When NiFe in Pm-3m is calculated with rSCAN, the magnetic moment per atom is 1.9 Bohr magnetons per atom. Experimentally, Fe0.5Ni0.5 (alloy, Fm-3m) has a saturation moment per atom of 1.56 μB (single crystal, 300 K, disordered, volume magnetization). When Ti3MnNi2Ge3 in Amm2 is calculated with PBE, the magnetic moment per atom is 0.1 Bohr magnetons per atom. We ran PBEsol on Ag2MnSn in Fm-3m and found that its magnetic moment per atom is 1.0 Bohr magnetons per atom. When Mg3MnFe2 in Fd-3m is calculated with PBE, the magnetic moment per atom is 0.1 Bohr magnetons per atom. When MoReSe3Te in P3m1 (under 6 GPa pressure) is calculated with rev-vdW-DF2, the magnetic moment per atom is 0.0 Bohr magnetons per atom. We ran PBEsol on Fe2Ni in I4/mmm (under 4.5 GPa pressure) and found that its magnetic moment per atom is 1.7 Bohr magnetons per atom. We ran rev-vdW-DF2 on SnReSe4 in P-3m1 and found that its magnetic moment per atom is 0.2 Bohr magnetons per atom. We ran WC on Cs2FeGaS4 in C2 (under biaxial strain of +3% in the (001) plane, other dimensions fixed) and found that its magnetic moment per atom is 0.0 Bohr magnetons per atom.